DFT results

| Formula | System | Method | Remark | ΔE vs. the mean of the q+1 and q−1 charge states (state q never stable if ΔE > 0) [eV] |
|---|---|---|---|---|
| amorphous Ga-Zn-O with Ga:Zn = 5:1 | O vacancy with two H 2.3 and 2.4 Å away (charge +1; as H2; the missing O was bonded to 3 Ga; the metals nearest to the vacant site are Ga at 1.7 Å, Ga at 2.6 Å, Ga at 2.8 Å, Ga at 2.9 Å and Ga at 3.4 Å) | HSE06 | not checked against measurements; a learned potential made the glass | 1.34 |